DFT results

HSEsol gives Tl4CdF6 [C2/m] a magnetic moment per atom of 0.00 μB/atom.
r2SCAN+U gives tetragonal Ba2CrFeO8 [I-4] (remark: the magnetic order is undecided) a magnetic moment per atom of 0.17 μB/atom.
r2SCAN predicts that RuSi3C2 [P-4m2] has a magnetic moment per atom of 0.00 μB/atom.
r2SCAN gives PrMg2Zn4 [I4/mmm] (remark: 4f moments left out) a magnetic moment per atom of 0.00 μB/atom.
r2SCAN gives rhombohedral ordered ZnCr2Se0.5S3.5 [R3m] a magnetic moment per atom of 0.86 μB/atom.
r2SCAN+rVV10 gives rhombohedral BrO3RbSb2 [R3m] a magnetic moment per atom of 0.00 μB/atom.
r2SCAN predicts that SrUO4 [Pbcm] has a magnetic moment per atom of 0.00 μB/atom.
r2SCAN+D4 gives AsCl5 [R-3m] a magnetic moment per atom of 0.00 μB/atom.
r2SCAN gives rhombohedral O5V2 [R-3m] a magnetic moment per atom of 0.00 μB/atom.
PBE predicts that Ca3Cl3P perovskite has a magnetic moment per atom of 0.00 μB/atom.
r2SCAN+U+rVV10 predicts that monoclinic I4MnTi [P2/m] (remark: the magnetic order is undecided) has a magnetic moment per atom of 0.00 μB/atom.
r2SCAN gives orthorhombic Hg2MgPdSr6 [Immm] a magnetic moment per atom of 0.00 μB/atom.
PBE gives cubic PbZr3 [Pm-3n] a magnetic moment per atom of 0.00 μB/atom.
r2SCAN+rVV10 predicts that V2SI2 [P-3m1] has a magnetic moment per atom of 0.00 μB/atom.
r2SCAN+rVV10 gives tetragonal Ag2BiCs [I41/amd] a magnetic moment per atom of 0.00 μB/atom.
r2SCAN+D4 gives triclinic Cl2H2OSe [P1] a magnetic moment per atom of 0.00 μB/atom.
r2SCAN+U+rVV10 predicts that trigonal Br6MnMo [P312] has a magnetic moment per atom of 0.88 μB/atom.
HSEsol gives CaGe2Cl4 [P-3m1] a magnetic moment per atom of 0.00 μB/atom.
r2SCAN predicts that tetragonal CoCrMoO6 [P-421m] has a magnetic moment per atom of 0.33 μB/atom.
r2SCAN gives monoclinic AgAuCl4 [C2/c] a magnetic moment per atom of 0.00 μB/atom.
r2SCAN+rVV10 predicts that O3-LiO2V has a magnetic moment per atom of 0.00 μB/atom.
r2SCAN+rVV10 predicts that orthorhombic BiClMgS2 [Pnma] has a magnetic moment per atom of 0.00 μB/atom.
r2SCAN+U predicts that triclinic F6In3V [P1] (remark: the magnetic order is undecided) has a magnetic moment per atom of 0.20 μB/atom.
PBE predicts that Cs2CrCl4 [Cmce] has a magnetic moment per atom of 0.57 μB/atom.
PBE gives monoclinic La4Ni3Zn5 [Pm] a magnetic moment per atom of 0.00 μB/atom.
r2SCAN predicts that monoclinic GaLa2MoO6 [P21/c] has a magnetic moment per atom of 0.00 μB/atom.
r2SCAN predicts that tetragonal As4LaRu4Sr [P4/mmm] has a magnetic moment per atom of 0.00 μB/atom.
r2SCAN gives orthorhombic LiNa2NbO4 [C2221] a magnetic moment per atom of 0.00 μB/atom.
r2SCAN+rVV10 gives cubic BiO6Ra2Y [Fm-3m] a magnetic moment per atom of 0.00 μB/atom.
r2SCAN predicts that hexagonal Sn3Ti5 [P63/mcm] has a magnetic moment per atom of 0.00 μB/atom.
r2SCAN gives orthorhombic Eu2O5Sc2 [Ima2] a magnetic moment per atom of 1.56 μB/atom.
r2SCAN+rVV10 gives tetragonal BaBr6Sr2 [I4/mmm] a magnetic moment per atom of 0.00 μB/atom.